Calculated properties

formula  space group  method  result
LaScB12  P4/mmm  r²SCAN  interband contribution to ε2 at 0.5 eV 28; interband contribution to ε2 at 0.75 eV 10; interband contribution to ε2 at 1 eV 5.0; interband contribution to ε2 at 1.25 eV 4.2; interband contribution to ε2 at 1.5 eV 2.8; interband contribution to ε2 at 2 eV 2.0
tetragonal HfTiNbAu  P4mm, no. 99  r²SCAN  density of states at the Fermi energy including spin-orbit interaction 0.97 per eV per atom
rhombohedral La8Ge3PTe4  R-3m, no. 166  r2SCAN+rVV10  interband contribution to ε2 at 0.5 eV 0.50; interband contribution to ε2 at 0.75 eV 2.9; interband contribution to ε2 at 1 eV 7.6; interband contribution to ε2 at 1.25 eV 9.8; interband contribution to ε2 at 1.5 eV 9.5; interband contribution to ε2 at 2 eV 6.5
monoclinic Ca2YScS4  P2/m, no. 10  r²SCAN  average volume per atom 21.0 Å³/atom
triclinic Tl3OsBr7  P1, no. 1  r2SCAN+rVV10 shifted to the HSE06 gap  theoretical absorption onset relative to the band gap 0.08 eV; photon energy at which the direct absorption coefficient reaches 10 μm⁻¹ 1.42 eV; direct absorption coefficient at 589 nm 2.8 per μm; maximum theoretical PV efficiency for a 0.5-micrometer-thick absorber (direct absorption only) 28.2 %
orthorhombic ScSeBr  Pmmn, no. 59  r2SCAN+rVV10  B/G ratio 1.38; longitudinal wave speed cL 3.65 km/s; transverse speed of sound 2.21 km/s; average sound velocity 2.45 km/s; T_Debye 244 K; lower limit of lattice thermal conductivity 0.50 W/(m·K)
orthorhombic SrMg4Cu  Pmma, no. 51  r²SCAN  maximum ρλ over the transport axes 28.7 ×10⁻¹⁶ Ω m²
tetragonal Ba2ZnN2  I4/mmm, no. 139  r²SCAN  conduction-band effective mass 0.71 m0
orthorhombic V3ZnN  Cmcm, no. 63  r²SCAN  d(log moment)/d(log volume) 11.9; bulk modulus under hydrostatic loading 165 GPa
orthorhombic RbLaCdTe3  Cmcm, no. 63  r2SCAN+rVV10  conduction-band effective mass 0.61 m0
orthorhombic DyPtGe  Pnma, no. 62  r²SCAN  shortest Pt–Ge bond length 2.54 Å; shortest Dy–Pt bond length 2.99 Å
tetragonal La5AuAl19  I4mm, no. 107  r²SCAN  average volume per atom 21.1 Å³/atom
MgIn8Sn2  C2/m  r²SCAN  principal component of the electric field gradient at the magnesium site 0.66 ×10²¹ V/m²; EFG asymmetry parameter η at the Mg site 0.41; size of the Mg NMR quadrupolar coupling CQ 3.15 MHz; Mg NQR frequency ν_NQR (highest line) 0.917 MHz; principal component of the electric field gradient at the tin site 5.82 ×10²¹ V/m²; EFG asymmetry parameter η at the Sn site 0.31
orthorhombic LaAl  Cmcm, no. 63  r²SCAN  bare Drude plasma energy 2.58 eV; smallest principal value of unscreened ħω_p 1.99 eV; lowest plasmon energy 12.07 eV; plasmonic figure of merit −ε′/ε″ at 633 nm 0.12; solar energy absorption of an opaque layer 37 %; T_vis of a 10 nm film 18 %
Sc4NSe3  Cmmm  r²SCAN  average volume of scandium atoms by Bader partitioning 10.9 Å3; average volume of nitrogen atoms by Bader partitioning 17.2 Å3; average volume of selenium atoms by Bader partitioning 27.9 Å3
monoclinic LiV2Se4  C2/m, no. 12  r²SCAN  V magnetic moment 1.61 μ_B